Si diffusion along the coherent interface of Rh(111) with Ru(0001) (1:1 lattice match, 0° rotation, strains of -0.6% and -0.6% in Ru) was studied in DFT (r2SCAN) (remark: this method missed its lab check; an idealized interface), where its energy of the substitutional Si above the most stable state of Si there equals 0.00 eV and its energy of the pair of substitutional Si and a vacancy on Rh sites above the most stable state of Si there equals 1.63 eV.